r2SCAN meta-GGA run on monoclinic ZrO2 in P21/c, Sr on Zr's site next to interstitial H, charge -1 (remark: such values missed their lab check, which had only other elements) finished: initial-state Zr 3d binding-energy shift from the perfect crystal (one atom 2.6 Å from the defect's centre, the lower in value of 2 sorts there) = -0.24 eV, initial-state Zr 3d binding-energy shift from the perfect crystal (one atom 2.6 Å from the defect's centre, the higher in value of 2 sorts there) = 0.01 eV, initial-state Zr 3d binding-energy shift from the perfect crystal (one atom 3.2 Å from the defect's centre) = -0.42 eV, initial-state Zr 3d binding-energy shift from the perfect crystal (one atom 4.4 Å from the defect's centre) = -0.07 eV